At the DFT-HSE06 level, ClCuIn2Se3 (Cm, #8) shows a formation energy of -0.71 eV per atom.

According to SOGGA11, Se4SnZn2 (P-42m, #111) has a formation energy of -0.42 eV per atom.

According to PET-OMat-S (machine-learned potential), La4STe3 (R-3m, #166) has a formation energy of -1.73 eV per atom.

According to DFT (LDA), IrLaNi2 (R3m, #160) (remark: doubtful: it includes the strain energy of another functional's geometry) has a formation energy of -0.31 eV per atom.

According to DFT-PBEsol, C4NbTa2Ti (I-4m2, #119) has a formation energy of -0.77 eV per atom.

At the DFT-PBEsol level, SSc6Se5 (C2/m, #12) shows a formation energy of -1.76 eV per atom.

At the SOGGA level, Ti4C2PSe (P-6m2) (remark: doubtful: it includes the strain energy of another functional's geometry) shows a formation energy of -1.13 eV per atom.

According to PBEsol+D3(BJ), Au6BaGa4Sr (P6/mmm, #191) (remark: doubtful: it includes the strain energy of another functional's geometry) has a formation energy of -0.47 eV per atom.